We ran PBE on trigonal Co2NiSi6 [P-3m1] and found that its average DOS within approximately ±0.2 eV of the Fermi level is 0.228 states/eV per atom.
We ran PBEsol on hcp rhodium metal [P63/mmc] and found that its average DOS within approximately ±0.2 eV of the Fermi level is 1.587 states/eV per atom.
When monoclinic CoNiSi2(100) surface [P21] (4.4 Å slab) is calculated with PBEsol, the average DOS within approximately ±0.2 eV of the Fermi level is 0.577 states/eV per atom.
We ran PBE on rhombohedral LiAgH3(11-20) surface [R3c] (5.0 Å slab) and found that its average DOS within approximately ±0.2 eV of the Fermi level is 0.045 states/eV per atom.
We ran PBEsol on rhombohedral Au2CuSn3(11-20) surface [R-3c] (11.1 Å slab) (remark: doubtful) and found that its average DOS within approximately ±0.2 eV of the Fermi level is 0.474 states/eV per atom.
When tetragonal IrCo2Pt [I-4m2] is calculated with PBE, the average DOS within approximately ±0.2 eV of the Fermi level is 1.467 states/eV per atom, the ⟨v_F⟩ is 2.673 10⁵ m/s, the spin polarization P close to the Fermi level is -6.26 % and the largest local spin magnetic moment μ_spin is 1.524 Bohr magnetons.
We ran r²SCAN on orthorhombic molybdenum nickel boride(010) surface (6.7 Å slab) and found that its average DOS within approximately ±0.2 eV of the Fermi level is 0.410 states/eV per atom.
We ran PBE on a slab cut parallel to the (001) plane of ordered Hf0.5Zr0.5Si (roughly 12 angstroms thick, using the ordered phase's crystallographic axes, outermost zirconium atoms replaced by niobium) and found that its average DOS within approximately ±0.2 eV of the Fermi level is 0.508 states/eV per atom.
When the (11-20) surface of TaNbC2 [P-6m2] (6.1 Å film) is calculated with PBEsol, the average DOS within approximately ±0.2 eV of the Fermi level is 0.413 states/eV per atom.
We ran LDA on trigonal copper gallium disulfide [P3m1] and found that its average DOS within approximately ±0.2 eV of the Fermi level is 0.109 states/eV per atom.
When tetragonal SrCu2Sb2(110) surface [P4/nmm] (6.8 Å slab) is calculated with PBEsol (remark: doubtful), the average DOS within approximately ±0.2 eV of the Fermi level is 0.402 states/eV per atom.
When trigonal SnSi4C3Ge2(11-20) surface [P3m1] (6.9 Å slab) is calculated with PBE+D3(BJ) (remark: doubtful), the average DOS within approximately ±0.2 eV of the Fermi level is 0.156 states/eV per atom.